CsWBr6 (R-3m), +1.5% biaxial strain in the (0001) plane by LDA -> volume per atom 29.5 Å³ per atom
Li2TiCl6 (R-3) by rev-vdW-DF2 -> volume per atom 21.0 Å³ per atom
NiIrY₂B₂N₂ (P4̄m2, no. 115) by HSE06 -> calculated band-gap energy 0.00 eV
Zr₄CN₃ (R3̄m, no. 166), applied [0001]–[11̄00] shear of +1.5% by PBEsol -> density of electronic states g(E) within roughly 0.2 eV on either side of the Fermi level 0.298 states/eV per atom, strain-induced change in total energy 1.601 meV/atom, σ_shear 2.848 GPa